Calculated properties

At the GGA-PBEsol level, CuRu2 (space group P4/mmm, tetragonal) shows a ΔHf of 1.1 eV/atom.

At the SevenNet-0 (machine-learned potential) level, MgRuPBi (space group R3m) shows an elastic tensor component C11 of 33.86 GPa, an elastic tensor component C12 of 51.15 GPa, an elastic tensor component C13 of 31.98 GPa, an elastic tensor component C33 of 88.12 GPa and an elastic tensor component C44 of -12.29 GPa.